DFT results

Li2InAlSe2S2 [C2] | PBEsol+D3(BJ) (remark: doubtful: it includes the strain energy of another functional's geometry) | Li2InAlSe4–Li2InAlS4 mixing energy (I-42m endmembers as reference) 0.413 meV per atom
Li2InAlSe3S [No. 8] | PBEsol+D3(BJ) (remark: doubtful: it includes the strain energy of another functional's geometry) | Li2InAlSe4–Li2InAlS4 mixing energy (I-42m endmembers as reference) 1.470 meV per atom